First-principles data

formula & system & theory & remark & result \\
\hline
clean (100) surface of TiN & reaction Hf(NMe2)4 → Hf(NMe2)3* + NMe2* (dissociative adsorption), 1.16 nm² simulation cell & rev-vdW-DF2//r2SCAN+rVV10 & r2SCAN+rVV10 missed its lab check on barriers; crowded by its periodic images; its electronic state is in doubt & activation barrier (from the adsorbed state) 1.17 eV; transition-state energy (relative to the separated reactants) -1.35 eV; reverse barrier 0.68 eV; overall barrier (largest rise from any state to a later one) 1.17 eV \\
dissociative electron ionisation of an isolated ZrI molecule into Zr⁺, neutral I and 2 outgoing electrons & - & PBE0-D3(BJ)//ωB97X-D3(BJ) & not checked against measurements; includes a large, rough spin-orbit shift; a ground state's spin is unsure; an atom's spin-orbit lowering may be too small & thermochemical threshold energy at 0 K 9.95 eV \\
antipolar orthorhombic (Pbca) ZrO2 with Sr on 6.25% of the cation sites and compensating vacancies on 3.12% of the O sites & stress-free, one quasi-random Zr30Sr2O62 cell & r2SCAN+rVV10 & not checked against measurements & energy relative to the polar Pca21 phase -22.0 meV per formula unit \\
hydroxylated α-cristobalite SiO$_{2}$(101) (single silanols, 4.9 OH/nm²) & band of the twist of CH2 bonded to C and Si (mixed with the rock of CH3 bonded to C; the lower in wavenumber of 2 such; one mode per cell) at the reacting site after the step O-H* + Si(nPr)Cl3 → O-Si(nPr)Cl2* + HCl, slab model with a cell area of 1.6 nm² & r2SCAN+rVV10 & not checked against measurements; the product may have lower forms & infrared intensity (per cell, field normal to the surface) 1.3 km/mol \\
the 180° domain wall on (11-20) in wurtzite SiC & the armchair inversion boundary, at -4% biaxial strain across the polar axis & DFT-r2SCAN & not checked against measurements & wall energy 635.6 mJ/m²; barrier for the whole wall to move one step 727.6 mJ/m²; change in polarization across the wall 419.4 μC/cm² \\
reaction 3/2 [RhCl(CO)2]2(g) + 11/2 SiH4(g) → Rh3Si4(s) + 3/2 SiCl2(g) + 6 CO(g) + 11 H2(g) & - & ωB97M-V with measured sublimation enthalpies and rev-vdW-DF2's formation energy of the solid & this method missed its lab check & reaction enthalpy at 298 K -4.11 eV \\
free pair of neutral magnesium and tin atoms & lowest unrestricted SCF solution located & scalar-relativistic Hartree-Fock & unlike r2SCAN's & net number of unpaired spins (0.8 Å apart) 2 \\
distorted form of the adsorbate-free c-TaN(100) surface & F atom (bonded to Ta of the surface; one of 3 alike) of reacted ClF3 (split into Cl (on Ta) and 3 × F (on Ta)), adsorbate coverage of 0.65 per nm² & PBEsol ΔSCF on r2SCAN+rVV10 geometries & its lab check passed, but had no case like this; the thin slab distorts; the surface is metastable, as it has a lower form; the slab is probably too thin, so it may be 0.4 eV off; other products may be lower & core-level F 1s binding energy (from the Fermi level, calibrated to one measured line) 684.23 eV \\
gaseous SiF4(py) & name: tetrafluoro(pyridine)silicon & PBE0-D3(BJ)//ωB97X-D3(BJ) & not checked against measurements & vertical ionization energy 10.60 eV; adiabatic ionization energy (the cation is in loosely held pieces) 9.21 eV; vertical electron affinity 0.38 eV; adiabatic electron affinity 1.06 eV; anion vertical detachment energy 1.83 eV \\
gaseous BMe2(AsH3) & name: (arsine)dimethylboron & ωB97M-V//ωB97X-D3(BJ) & - & As 4p share of the extra electron's orbital in the rearranged anion 73 %; B 2p share of the extra electron's orbital in the rearranged anion 10 %; C 2p share of the extra electron's orbital in the rearranged anion 6 %; H 1s share of the extra electron's orbital in the rearranged anion 6 %; root-mean-square radius of the extra electron's orbital in the rearranged anion 1.9 Å \\
Ta(NtBu)(NEt2)3 adsorbed on bare InP(110) & coverage 0.51 per nm², intact & r2SCAN+rVV10 & - & net Bader charge on the adsorbate 0.06 e; vacuum level shift on adsorption -1.12 eV \\
reduced-density amorphous InGaZnO$_{4}$ (ρ = 5.24 g cm⁻³) & O atom (of a hydroxyl; neighbours In at 2.12 Å (which has 5 O), In at 2.19 Å (6 O); H at 0.969 Å; 0.97 Å from the defect) at an O vacancy holding two H (charge +2; as one H on metal and a hydroxyl; the missing O was bonded to 2 In and 1 Ga; nearest metals Ga at 1.8 Å, In at 2.3 Å, In at 2.4 Å, Ga at 3.2 Å and In at 3.4 Å) & DFT-r2SCAN & such values missed their lab check; a learned potential made the glass; the sign means little, as η is near 1 & quadrupole coupling C_Q of ¹⁷O 6.97 MHz; field-gradient asymmetry η 0.90 \\
Cu replacing Ni at the (101) twin boundary in NiSi with the MnP structure & solute on the roomiest Ni site, 1.01 nm² of boundary per solute atom & DFT-r2SCAN & not checked against measurements & segregation energy from a substitutional site in bulk NiSi (negative if bound) -0.51 eV \\
C$_{2}$H$_{5}$(ads) → CH$_{3}$(ads) + CH$_{2}$(ads) on NiSi$_{2}$(111) with Si termination & - & optB88-vdW//rev-vdW-DF2 & the same calculation in rev-vdW-DF2 missed its lab check & activation barrier from the adsorbed reactant 2.64 eV \\
clean Rh(111) surface & Cl atom (in ClIn; bonded to In) of reacted InCl3 (split into ClIn (on Rh) and 2 × Cl (on Rh)), adsorbate coverage of 1.01 per nm² & PBEsol ΔSCF on r2SCAN+rVV10 geometries & its lab check passed, but had no case like this; other products may be lower; a charge-transfer final state, so the main line may lie higher & core-level Cl 2p3/2 binding energy (from the Fermi level, calibrated to one measured line) 198.00 eV \\
wurtzite GaN with Mg on 25% of the cation sites and Ti on 25% of the cation sites & stress-free, one quasi-random Ga24Mg12Ti12N48 cell, uniform polarization reversal through the layered hexagonal structure & DFT (LDA) & the same calculation in r2SCAN+rVV10 missed its lab check; real films switch at far lower fields & intrinsic coercive field from the path's steepest slope (forward) 15.2 MV/cm; intrinsic coercive field from the path's steepest slope (backward) 13.3 MV/cm \\